Calculated properties

| crystal | symmetry | case | observed | method | result |
|---|---|---|---|---|---|
| Sb2GaP3 | R3 | - | - | OFR2 | formation energy from the elements 0.17 eV atom⁻¹ |
| GeTe2 | Fdd2 | (001) plane strained biaxially by -3% | GeTe2 (phase not stated): optical gap 0.82 eV (film, annealed at 100 °C, partly crystallised, Tauc plot) | HSE06 | computed Eg 1.24 eV |
| CdI2-type HfSe2 | - | [1-100] axis strained uniaxially by -0.8% | - | HSE06+D3 | mean transverse strain ε_trans 0.135 % |
| Ba2YAg5S6 | C2/m | - | - | PBEsol | shortest S–X distance (X in the first shell) 2.372 Å; longest S–X distance (X = first-shell neighbor) 3.239 Å |
| AgSrBa2 | P4/mmm | - | - | PET-MAD-S 1.6 (machine-learned potential) | elastic tensor component C44 9.21 GPa; Poisson's ratio (Hill) 0.245; polycrystalline longitudinal elastic wave velocity vl 2.491 km s⁻¹; transverse sound velocity vt of the polycrystalline aggregate 1.447 km s⁻¹; Debye temperature from elastic wave velocities 132.9 K |
| ordered Mg0.25Zn0.75S0.25Te0.75 | Pmm2 | - | - | r2SCAN | cell volume per atom 27.1 A^3/atom |
| Ga3Ir4Ge | P4/mmm | - | - | HSE06 | computed Eg 0.00 eV |
| SnPtScLi | F-43m | - | - | r2SCAN | orientation-averaged phonon thermal conductivity at 300 K 6.299 W/(m·K); isotropic average of the lattice thermal conductivity tensor at 300 K in the absence of isotopic disorder 6.399 W/(m·K) |